Simulation summary

## Pt3Sn (111)–WSe2 monolayer interface
r2SCAN+rVV10 with HSE06 band edges results
remark: this method failed a lab check: a barrier's change between two contacts, against spectra
n-type Schottky barrier height: 0.973 eV
p-type Schottky barrier height: 0.777 eV

## HfMo2 (100) (Fd-3m) contact on BaSrTi2O6 (100) (I4mm) [perovskite (110)]
r2SCAN+rVV10 with HSE06 band edges results
remark: this method failed a lab check: a barrier's change between two metals on one substrate
n-type Schottky barrier height: 0.0489 eV
p-type Schottky barrier height: 3.26 eV

## I41md TaP(001) on Pnma Sr2Sn(100)
r2SCAN+rVV10 with HSE06 band edges results
remark: this method failed a lab check: a barrier's change between two metals on one substrate
n-type Schottky barrier height: -0.0885 eV
p-type Schottky barrier height: 0.616 eV

## YB12 (111) (Fm-3m) contact on Al2O3 (01-12) (R-3c)
r2SCAN+rVV10 with HSE06 band edges results
remark: this method failed a lab check: a barrier's change between two metals on one substrate
n-type Schottky barrier height: 3.38 eV
p-type Schottky barrier height: 4.82 eV

## MnPt (110) (P4/mmm) contact on PtS (100) (P4_2/mmc)
r2SCAN+rVV10 with HSE06 band edges results
remark: this method failed a lab check: a barrier's change between two metals on one substrate
n-type Schottky barrier height: 0.858 eV
p-type Schottky barrier height: 0.708 eV

## monolayer SnS on V(110)
r2SCAN+rVV10 with HSE06 band edges results
remark: the sheet didn't stay whole; this method failed a lab check: a barrier's change between two contacts, against spectra
n-type Schottky barrier height: 0.884 eV
p-type Schottky barrier height: 1.25 eV

## TiN (001) on a SrF2 (111) substrate
r2SCAN+rVV10 with HSE06 band edges results
n-type Schottky barrier height: 1.85 eV

## ZrNi3 (10-11) (P6_3/mmc) contact on ScAlN2 (010) (Pmc2_1) [wurtzite (10-10)]
r2SCAN+rVV10 with HSE06 band edges results
remark: this method failed a lab check: a barrier's change between two metals on one substrate
n-type Schottky barrier height: 2.10 eV
p-type Schottky barrier height: 2.11 eV

## Y on a Ge (110) substrate
r2SCAN with HSE06 band edges results
n-type Schottky barrier height: 0.604 eV
p-type Schottky barrier height: 0.0487 eV

## Pt2Si on a Si (110) substrate
r2SCAN with HSE06 band edges results
n-type Schottky barrier height: 0.719 eV
p-type Schottky barrier height: 0.400 eV
experiment: Pt2Si on Si: Schottky barrier for electrons = 0.78 eV (n-type)

## Cu (111) (Fm-3m) contact on GaP (111)B (F-43m)
r2SCAN+rVV10 with HSE06 band edges results
remark: this method failed a lab check: a barrier's change between two metals on one substrate
n-type Schottky barrier height: 1.33 eV
p-type Schottky barrier height: 0.884 eV
experiment: Cu on GaP: Schottky barrier for electrons = 1.2 eV (298 K, chemically prepared surface, photoresponse)

## Pt (110) (Fm-3m) contact on Ga2O3 (100) (C2/m)
r2SCAN+rVV10 with HSE06 band edges results
remark: this method failed a lab check: a barrier's change between two metals on one substrate
n-type Schottky barrier height: 0.772 eV
p-type Schottky barrier height: 3.40 eV
experiment: Pt on Ga2O3 (β): Schottky barrier for electrons = 1.58 eV (single crystal, (010) face, 300 K, internal photoemission)